Task: estimate the DFT-PBE result for Ta2SiGe (Pmm2) (+1.5% uniaxial strain along [010]).
Answer: DOS within ~0.2 eV of EF 0.359 states/eV per atom and Fermi-surface average of vF 6.977 10⁵ m/s

Q: What does DFT-PBEsol give for Hf2TiC2O (I4/mmm)?
A: The DOS within ~0.2 eV of EF is 0.325 states/eV per atom.

Q: What does DFT (LDA) give for tetragonal Ir2CoSi6 (I4/mmm)?
A: The DOS within ~0.2 eV of EF is 0.349 states/eV per atom.

Q: What does DFT-r2SCAN give for cubic MoTi (Pm-3m)?
A: The DOS within ~0.2 eV of EF is 1.706 states/eV per atom, the Fermi-surface average of vF is 4.356 10⁵ m/s and the total energy with respect to the C2/m structure is -97.37 meV atom⁻¹.

Q: What does DFT (LDA) give for L12 Pd3La (remark: doubtful)?
A: The DOS within ~0.2 eV of EF is 0.257 states/eV per atom.

Q: What does DFT (LDA) give for hexagonal NbV2N3 (P-6m2) (remark: doubtful)?
A: The DOS within ~0.2 eV of EF is 0.178 states/eV per atom.

Q: What does DFT-PBE give for orthorhombic Sn2Zn3Ag3 (Pmm2) (sheared by +2.25% between the [010] and [001] axes) (remark: doubtful)?
A: The DOS within ~0.2 eV of EF is 0.330 states/eV per atom.

Task: estimate the LAK result for tetragonal NbFeBa2O6 (P4/mmm) (biaxially strained by +0.8% in the (110) plane).
Answer: DOS within ~0.2 eV of EF 0.096 states/eV per atom, near-EF spin polarization -36.15 % and largest atomic spin magnetic moment 4.091 Bohr magnetons

Task: estimate the DFT-PBEsol result for Nb5Te4 (I4/m) (on the lattice of Nb5Se4).
Answer: DOS within ~0.2 eV of EF 0.605 states/eV per atom

Task: estimate the DFT-PBEsol result for rhombohedral NbTi2BaO6 (R32) (at 6 GPa).
Answer: DOS within ~0.2 eV of EF 0.807 states/eV per atom

Task: estimate the PW91 result for tetragonal RhLaAs (I41md) (uniaxial [110] strain of +3%).
Answer: DOS within ~0.2 eV of EF 0.584 states/eV per atom

Task: estimate the DFT-PBE result for tetragonal GaFeMo (I4mm) (uniaxial [001] strain of +1.2%) (remark: doubtful).
Answer: DOS within ~0.2 eV of EF 0.735 states/eV per atom and Fermi-surface average of vF 2.993 10⁵ m/s

Q: What does DFT-PBEsol give for 211 MAX phase AlNb2C (biaxially strained by +1.6% in the (11-20) plane, cell otherwise fixed)?
A: The DOS within ~0.2 eV of EF is 0.415 states/eV per atom, the strain energy Es is 9.647 meV atom⁻¹ and the average in-plane stress (tensile positive) is 6.545 GPa.

Q: What does DFT (LDA) give for Pt3Pd (Cmmm)?
A: The DOS within ~0.2 eV of EF is 1.808 states/eV per atom.

Q: What does LDA (VWN) give for TiZr2N3 (P-3m1)?
A: The DOS within ~0.2 eV of EF is 0.331 states/eV per atom.

Q: What does SCAN give for monoclinic Al5Cu4Au (Cm)?
A: The DOS within ~0.2 eV of EF is 0.210 states/eV per atom.

Q: What does DFT-r2SCAN give for hexagonal WN (P-6m2)?
A: The DOS within ~0.2 eV of EF is 0.512 states/eV per atom and the Fermi-surface average of vF is 7.109 10⁵ m/s.

Q: What does DFT-r2SCAN give for Zr2PbO3 (P-6m2) (at 9 GPa)?
A: The DOS within ~0.2 eV of EF is 0.466 states/eV per atom.

Task: estimate the DFT-PBE result for cubic AgMo (Pm-3m).
Answer: DOS within ~0.2 eV of EF 1.331 states/eV per atom

Q: What does r2SCAN+rVV10 give for In2NSb (P-4m2) (remark: doubtful)?
A: The DOS within ~0.2 eV of EF is 0.383 states/eV per atom.

Task: estimate the DFT-PBE result for a 2D sheet of VMn2SbTe5.
Answer: DOS within ~0.2 eV of EF 0.630 states/eV per atom, near-EF spin polarization 56.51 % and largest atomic spin magnetic moment 3.970 Bohr magnetons

Task: estimate the DFT-PBEsol result for hexagonal TaN (P63mc).
Answer: DOS within ~0.2 eV of EF 0.226 states/eV per atom, Fermi-surface average of vF 3.135 10⁵ m/s, isotropic shear modulus μ (Hill approximation) 70.80 GPa, E_VRH 195.0 GPa, elastic stiffness c11 330.5 GPa and elastic stiffness c12 187.2 GPa
Measurements on TaN (hexagonal) find a Young's modulus of 590 GPa.

Task: estimate the DFT-PBEsol result for trigonal Nb4CN3 (P-3m1) (biaxially strained by -2.4% in the (11-20) plane).
Answer: DOS within ~0.2 eV of EF 0.292 states/eV per atom, strain energy Es 27.96 meV atom⁻¹ and average in-plane stress (tensile positive) -17.67 GPa

Task: estimate the DFT-PBEsol result for orthorhombic CoSb2 (Pnnm) (biaxially strained by -2% in the (010) plane).
Answer: DOS within ~0.2 eV of EF 0.284 states/eV per atom, strain energy Es 13.43 meV atom⁻¹ and average in-plane stress (tensile positive) -5.638 GPa

Task: estimate the r2SCAN+rVV10 result for Ti3MoSi3Ge (Pm).
Answer: DOS within ~0.2 eV of EF 0.495 states/eV per atom

Task: estimate the rSCAN result for orthorhombic ordered W0.5Mo1.5IrPt (Pmm2).
Answer: DOS within ~0.2 eV of EF 0.493 states/eV per atom

Task: estimate the DFT-r2SCAN result for L12 Ir3Ta (Pm-3m).
Answer: DOS within ~0.2 eV of EF 0.312 states/eV per atom and Fermi-surface average of vF 6.629 10⁵ m/s

Task: estimate the DFT (LDA) result for hexagonal VZrS4 (P-6m2) (with the lattice vectors of ZrMoS4) (remark: doubtful).
Answer: DOS within ~0.2 eV of EF 0.495 states/eV per atom and near-EF spin polarization -35.06 %

Task: estimate the GFN1-xTB (tight binding) result for NbWMoS6 (Cm) (-3% biaxial strain in the (010) plane).
Answer: DOS within ~0.2 eV of EF 0.590 states/eV per atom, strain energy Es 12.77 meV atom⁻¹ and average in-plane stress (tensile positive) -4.548 GPa

Task: estimate the DFT-PBEsol result for hexagonal Hg2Th (P63/mmc) (biaxially strained by -2.4% in the (10-10) plane).
Answer: DOS within ~0.2 eV of EF 0.664 states/eV per atom and average in-plane stress (tensile positive) -2.509 GPa

Q: What does DFT-PBE give for orthorhombic WCrN2 (Pmm2) (uniaxial [010] strain of +2%)?
A: The DOS within ~0.2 eV of EF is 0.673 states/eV per atom, the Fermi-surface average of vF is 3.206 10⁵ m/s, the strain energy Es is 6.767 meV atom⁻¹ and the σ (uniaxial, tension positive) is 11.20 GPa.

Q: What does revTPSS give for tetragonal NbVCN (P4/mmm)?
A: The DOS within ~0.2 eV of EF is 0.541 states/eV per atom and the Fermi-surface average of vF is 5.297 10⁵ m/s.